Simulation summary

formula, case, method, remark, vacancy-hop activation energy relative to Ru self-diffusion (migration barrier difference minus binding energy) [eV]
Ga on Ru's site in amorphous Ru37Ta37N26, mean over sites, RPBE on r²SCAN geometries, not checked against measurements; a learned potential made the glass; some hops end in hardly any well; some hops differ from the host atom's; only 1 site gave a value; sites were chosen for an easy hop of the host's atom, -0.83